Task: estimate the RPBE on r²SCAN geometries result for solute Nb atoms in cubic ZrC (zirconium(IV) carbide) (Fm-3m, #225) (rich limits from the elemental reference phases or the onset of spontaneous vacancy formation, neglecting secondary compound phases) (remark: the same calculation in r2SCAN missed its lab check; this route is in doubt).
Answer: activation energy for Zr-vacancy-mediated diffusion at equilibrium under Zr-rich conditions, referenced to the most stable site 11.23 eV and equilibrium E<sub>a</sub> for Zr-vacancy-assisted diffusion from the ground-state site, C-rich 10.36 eV

Q: What does RPBE on r²SCAN geometries give for solute Cr atoms in orthorhombic ZrSi<sub>2</sub> (zirconium disilicide) (Cmcm, #63) (rich limits from the elemental reference phases or the onset of spontaneous vacancy formation, neglecting secondary compound phases) (remark: the same calculation in r2SCAN missed its lab check; may not be converged with the cell's size; this route is in doubt)?
A: The activation energy for Zr-vacancy-mediated diffusion at equilibrium under Zr-rich conditions, referenced to the most stable site is 8.89 eV and the equilibrium E<sub>a</sub> for Zr-vacancy-assisted diffusion from the ground-state site, Si-rich is 5.57 eV.

Task: estimate the PBEsol on r²SCAN geometries result for solute Os atoms in cubic ZrN (zirconium(III) nitride) (Fm-3m, #225) (rich limits from the elemental reference phases or the onset of spontaneous vacancy formation, neglecting secondary compound phases) (remark: the same calculation in r2SCAN missed its lab check; this route is in doubt).
Answer: activation energy for Zr-vacancy-mediated diffusion at equilibrium under Zr-rich conditions, referenced to the most stable site 6.50 eV and equilibrium E<sub>a</sub> for Zr-vacancy-assisted diffusion from the ground-state site, N-rich 2.86 eV